Compound; Symmetry; Case; Functional; Result
BaB3C5; Amm2; -; WC; density of states within about 0.2 eV of the Fermi level 0.068 states/eV per atom
NdS; Fm-3m; -2.4% uniaxial strain along [001]; SCAN; "density of states within about 0.2 eV of the Fermi level 1.123 states/eV per atom; mean Fermi velocity 2.533 10⁵ m/s; spin polarisation near the Fermi level 74.78 %; largest spin moment on one atom 3.010 μB"